Computed values

SiH2OC(CH3)(CHC(CH3)(O))(a) fragmentation to acac(a) + SiH2(a) on (011)-oriented PtSi with a terminating layer of Si (axes chosen so that b < a < c), acac: acetylacetonate
functional: optB88-vdW//rev-vdW-DF2
remark: the same calculation in rev-vdW-DF2 missed its lab check; a much lower path may exist
activation barrier from the adsorbed reactant: 1.23 eV

α-quartz SiO2(10-10) with 7.6 vicinal silanols per nm², reaction O-H* + SiMe3(NMe2) → O-SiMe3* + HNMe2 (first ligand exchange), in-plane supercell area 1.31 nm²
functional: ωB97M-V//r²SCAN+rVV10
remark: r2SCAN+rVV10 missed its lab check on barriers; a barrierless path may exist; a higher saddle may lie on the way; a lower path may exist; other bonds change too; the saddle covers only a later part of the step
reverse barrier (from the adsorbed products): 1.58 eV
overall barrier (largest rise from any state to a later one, desorption included): 0.89 eV

diamond cubic Si (Fd-3m), interstitial H, charge 0, spin 1/2, about D3d symmetry, nucleus: Si with 4 Si at 2.36 Å, 6.68 Å from the atom with the most spin, mean of 6 alike
functional: HSE06
remark: this charge is never the stable one; probably depends on the cell's size; rough, as it's sensitive to the k-mesh; the isotropic part lacks core polarization
principal ²⁹Si hyperfine value (smallest in size): -6.92 MHz
principal ²⁹Si hyperfine value (middle in size): -6.93 MHz
principal ²⁹Si hyperfine value (largest in size): -6.97 MHz

gaseous SiMe(OH), name: hydroxo(methyl)silicon
functional: ωB97M-V//ωB97X-D3(BJ)
ground-state spin multiplicity: 1

amorphous Al2O3 with 7.2 F/nm², ligand transfer F* + SiCl3(CH3) → Cl* + SiFCl2(CH3), which hands Cl to a top Al atom (originally bonded to 2 O and 2 F), 1.11 nm² slab cell
functional: r²SCAN+rVV10
remark: this method missed its lab check on barriers; one patch of a glass that a learned potential made; the barrier may be largely the molecule's release from another site; the surface is metastable, as it has a lower form
activation barrier (from the adsorbed state): 0.68 eV
transition-state energy (relative to the separated reactants): -0.02 eV
reverse barrier (from the adsorbed products): 0.75 eV
overall barrier (largest rise from any state to a later one, desorption included): 0.68 eV

gas-phase reaction Ni(dmap)2 + NH3 → Ni(NH2)(dmap) + Hdmap, dmap: 1-dimethylamino-2-propoxo
functional: ωB97M(2)//ωB97M-V
remark: not checked against measurements; the saddle lies below the separated products; far from the other functionals; a ground state's spin is unsure; the products need a change of spin; the barrier from the reactants' complex may be much higher
activation enthalpy at 298 K (one step, from separated reactants): 106.6 kJ/mol

amorphous In-Ga-Zn oxide (In:Ga:Zn = 1:4:1), O atom (neighbours Ga at 1.82 Å (which has 4 O), Ga at 1.93 Å (3 O), In at 2.18 Å (5 O); 3.2 Å from the defect) at an O vacancy (charge +1; the missing O was bonded to 1 In and 3 Ga; nearest metals Ga at 1.8 Å, Ga at 2.1 Å, Ga at 2.5 Å, In at 2.5 Å and Ga at 3.2 Å)
functional: LAK on r²SCAN geometries
remark: a learned potential made the glass; this form is never the stable one in HSE06
net s spin on the atom (in its PAW sphere): 0.007 electrons
net p spin on the atom (in its PAW sphere): 0.066 electrons

interstitial N at the coincidence interface of C54 TiSi2(001) with Ta-terminated WC-type TaN(0001), solute coverage of one atom per 1.38 nm², surface unit cells matched 7:19, relative rotation 4.2°, -1.2% and -1.8% strain on TaN, a < b < c setting
functional: r2SCAN
remark: not checked against measurements; an idealized interface, with no sites tried inside the TaN; the host has moments that may be an artifact
segregation energy from an interstitial site in bulk TiSi2 (negative if bound) (most stable site): -2.27 eV